reaction Ir(EtCp)(chd)* → Ir(EtCp)* + chd* on Ir(111) precovered with 5.6 NH per nm², 1.61 nm² cell, chd: 1,3-cyclohexadiene by optB88-vdW//rev-vdW-DF2 (remark: the same calculation in rev-vdW-DF2 missed its lab check on clean surfaces' barriers; the layer rearranges into a lower form than its reference; the surface itself rearranges; counts from the reactant's rearranged layer; the top may be too high, as its layer is in a higher form than the reactant's; the search may have missed a lower arrangement of the layer; DFT didn't follow the whole path) → E_a from the adsorbed reactant 2.03 eV